Computed values

crystal; system; method; remark; result
Ru(acac)2* + O* → Ru(acac)* + CH3C(O)2CHC(CH3)O* step on ruthenium (10-11); acac: acetylacetonate; harmonic transition-state theory on optB88-vdW//rev-vdW-DF2; "the same calculation in rev-vdW-DF2 missed its lab check on barriers; the path may rise further; a much lower path may exist; only an estimate, as no saddle converged"; "log10 of the forward rate constant in s⁻¹ (200 °C, per site at unit coverages) -11.3; log10 of the forward rate constant in s⁻¹ (300 °C, per site at unit coverages) -7.1; log10 of the forward rate constant in s⁻¹ (400 °C, per site at unit coverages) -4.2"
surface reaction CH2CHCH2* → CH2CHCH* + H* on nickel-terminated δ-Ni2Si(100) (axes b < a < c) precovered with 11.5 silicon atoms/nm²; supercell area of 1.05 nm²; harmonic transition-state theory on r2SCAN+rVV10//rev-vdW-DF2; "the same calculation in rev-vdW-DF2 missed its lab check on clean surfaces' barriers; the surface itself rearranges; the barrier may be too high, as the path starts above the reactants' lowest state"; "log10 of the forward rate constant in s⁻¹ (200 °C) -0.6; log10 of the forward rate constant in s⁻¹ (300 °C) 1.9; log10 of the forward rate constant in s⁻¹ (400 °C) 3.7"